Computed values

r²SCAN gives barium osmium oxide (Ba2Os3O8) (space group C2/m, no. 12) a mean Os-site bond distance (CN = 6) of 2.024 Å. r²SCAN gives strontium osmium oxide (SrOs2O6) (space group P63/mcm, no. 193) (remark: doubtful: two programs disagree under PBEsol) a mean Os-site bond distance (CN = 6) of 1.955 Å.